{"formula": "AlN(10-10) with all Al on-top sites singly occupied by NH2 and all N on-top sites by H", "case": "band of the wag of NH2 bonded to Al (mixed with the rock of NH2 bonded to Al; the higher in wavenumber of 2 such; 3 modes per cell) at the reacting site after the step N-H* + MoO2Cl2 → N-MoO2Cl* + HCl, lateral cell size 0.9 nm²", "xc": "r2SCAN+rVV10", "remark": "the product may have lower forms", "harmonic wavenumber of the band's lowest mode [cm-1]": 648, "harmonic wavenumber of the band's highest mode [cm-1]": 681}
{"formula": "hydroxyl-terminated monoclinic HfO2(-111) with 2.3 terminal and 2.3 bridged OH per nm²", "case": "band of the bend of OH bonded to two Hf (the lower in wavenumber of 2 such; 2 modes per cell) at the reacting site before the step O-H* + Si(nPr)Cl3 → O-Si(nPr)Cl2* + HCl, lateral cell size 1.3 nm²", "xc": "r2SCAN+rVV10", "remark": "such values missed their lab check in r2SCAN+rVV10", "harmonic wavenumber of the band's lowest mode [cm-1]": 923, "harmonic wavenumber of the band's highest mode [cm-1]": 943}
{"formula": "bare α-Al2O3(0001)", "case": "band of the antisymmetric C-H stretch of CH3 bonded to Si (5 modes per cell) at the reacting site after the step SiMe3Cl → SiMe3* + Cl*, 1.4 nm² cell", "xc": "r2SCAN+rVV10", "remark": "such values missed their lab check in r2SCAN+rVV10; other bonds also changed, which the equation doesn't show; the product may have lower forms", "harmonic wavenumber of the band's lowest mode [cm-1]": 3074, "harmonic wavenumber of the band's highest mode [cm-1]": 3149, "harmonic wavenumber (as seen by a field normal to the surface) [cm-1]": 3081, "harmonic wavenumber (as seen by a field parallel to the surface) [cm-1]": 3114}
{"formula": "OH-terminated α-cristobalite SiO2(101) with 4.9 single Si-OH groups per nm²", "case": "band of the bend of OH bonded to Si (mixed with the Si-O stretch of OH bonded to Si; 2 modes per cell) at the reacting site after the step O-H* + Si(nPr)Cl3 → O-SiCl3* + C3H8, lateral cell size 1.6 nm²", "xc": "r2SCAN+rVV10", "remark": "such values missed their lab check in r2SCAN+rVV10; the product may have lower forms", "harmonic wavenumber of the band's lowest mode [cm-1]": 860, "harmonic wavenumber of the band's highest mode [cm-1]": 872, "harmonic wavenumber (as seen by a field normal to the surface) [cm-1]": 872, "harmonic wavenumber (as seen by a field parallel to the surface) [cm-1]": 866}
{"formula": "bare Rh(111)", "case": "band of the antisymmetric Rh-O stretch of O bonded to three Rh (2 modes per cell) at the reacting site after the step OMe* → O* + CH3* (earlier: OMe is adsorbed alone), 1.0 nm² cell", "xc": "r2SCAN+rVV10", "remark": "such values missed their lab check in r2SCAN+rVV10; the product may have lower forms", "harmonic wavenumber of the band's lowest mode [cm-1]": 382, "harmonic wavenumber of the band's highest mode [cm-1]": 398}
{"formula": "Si(110) slab with H atoms on the remaining surface sites", "case": "band of the antisymmetric deformation of GeH3 bonded to Ge (mixed with the antisymmetric deformation of GeH3 bonded to Si; 2 modes per cell) at the reacting site after the step Ge2H6(g) → GeH3* + GeH3* (at two bonded surface atoms (bare Si and bare Ge)), lateral cell size 1.3 nm²", "xc": "r2SCAN+rVV10", "remark": "the product may have lower forms", "harmonic wavenumber of the band's lowest mode [cm-1]": 868, "harmonic wavenumber of the band's highest mode [cm-1]": 885}
{"formula": "NH2/NH-terminated β-Si3N4(0001) (6.0 NH2 nm⁻², 6.0 NH nm⁻²)", "case": "band of the antisymmetric N-H stretch of weakly hydrogen-bonded NH2 bonded to Si (2 modes per cell) at the reacting site after the step Ru(dmbd)(CO)3 → Ru(dmbd)(CO)2* + CO (dmbd = 2,3-dimethylbutadiene), lateral cell size 1.5 nm²", "xc": "r2SCAN+rVV10", "remark": "such values missed their lab check in r2SCAN+rVV10; the product may have lower forms", "harmonic wavenumber of the band's lowest mode [cm-1]": 3604, "harmonic wavenumber of the band's highest mode [cm-1]": 3631}
{"formula": "clean Ru(0001)", "case": "band of the W-C stretch of C bonded to O and W (2 modes per cell) at the reacting site before the step W(CO)5* → W(CO)4* + CO* (earlier: W(CO)6 dissociates at its bond to CO), lateral cell size 1.0 nm²", "xc": "r2SCAN+rVV10", "remark": "such values missed their lab check in r2SCAN+rVV10", "harmonic wavenumber of the band's lowest mode [cm-1]": 389, "harmonic wavenumber of the band's highest mode [cm-1]": 411}
{"formula": "Si0.5Ge0.5(100) bearing OH at the Si end and H at the Ge end of each dimer, zigzagging along the dimer row", "case": "band of the bend of GeH bonded to Ge and two Si (2 modes per cell) at the reacting site after the step O-H* + SiMe3(NMe2) → O-SiMe3* + HNMe2, lateral cell size 1.2 nm²", "xc": "r2SCAN+rVV10", "remark": "one random arrangement of the alloy; the product may have lower forms", "harmonic wavenumber of the band's lowest mode [cm-1]": 570, "harmonic wavenumber of the band's highest mode [cm-1]": 599}
{"formula": "clean Ir(111)", "case": "band of the rock of CH3 bonded to N (mixed with the antisymmetric deformation of CH3 bonded to N; the highest in wavenumber of 3 such; 4 modes per cell) at the reacting site after the step Ti(NMe2)4 → Ti(NMe2)3* + NMe2*, lateral cell size 1.0 nm²", "xc": "r2SCAN+rVV10", "remark": "such values missed their lab check in r2SCAN+rVV10; the product may have lower forms", "harmonic wavenumber of the band's lowest mode [cm-1]": 1191, "harmonic wavenumber of the band's highest mode [cm-1]": 1266}
{"formula": "amorphous InGaZnO4 with 6.9 OH per nm²", "case": "band of the Ga-O stretch of OH bonded to Ga (mixed with the bend of OH bonded to two Zn; the lower in wavenumber of 2 such; 2 modes per cell) at the reacting site before the step O-H* + WF6 → O-WF5* + HF, 1.2 nm² cell", "xc": "r2SCAN+rVV10", "remark": "such values missed their lab check in r2SCAN+rVV10; one small patch, and a learned potential made the glass", "harmonic wavenumber of the band's lowest mode [cm-1]": 616, "harmonic wavenumber of the band's highest mode [cm-1]": 635, "harmonic wavenumber (as seen by a field normal to the surface) [cm-1]": 623, "harmonic wavenumber (as seen by a field parallel to the surface) [cm-1]": 616}
{"formula": "bare Al(111)", "case": "band of the rock of CH3 bonded to Si (the highest in wavenumber of 3 such; 3 modes per cell) at the reacting site before the step SiMe3* → SiMe2* + Me* (earlier: SiMe3(NMe2) dissociates at its bond to NMe2), 1.1 nm² cell", "xc": "r2SCAN+rVV10", "remark": "such values missed their lab check in r2SCAN+rVV10", "harmonic wavenumber of the band's lowest mode [cm-1]": 832, "harmonic wavenumber of the band's highest mode [cm-1]": 843}
{"formula": "bare Mo(110)", "case": "band of the rock of CH3 bonded to two Mo and Pt (2 modes per cell) at the reacting site after the step Pt(MeCp)Me3 → Pt(MeCp)Me2* + Me*, 1.1 nm² cell", "xc": "r2SCAN+rVV10", "remark": "such values missed their lab check in r2SCAN+rVV10; other bonds also changed, which the equation doesn't show; the product may have lower forms", "harmonic wavenumber of the band's lowest mode [cm-1]": 731, "harmonic wavenumber of the band's highest mode [cm-1]": 752}